First-principles data

According to PBEsol, the band of the symmetric stretch of H bonded to B and Si (mixed with the antisymmetric stretch of H bonded to B and Si; one mode per cell) at the reacting site after the step B2H6(g) → BH3* + BH3(g) (at the two atoms of one dimer (bare Si and bare Ge)) on Si (001) (2×1 phase, H-capped elsewhere) (2.4 nm² cell) (remark: not checked against measurements; the product may have lower forms; rough, from few k-points) has an IR band intensity per simulation cell (sum over both field directions parallel to the surface) of 200 km/mol.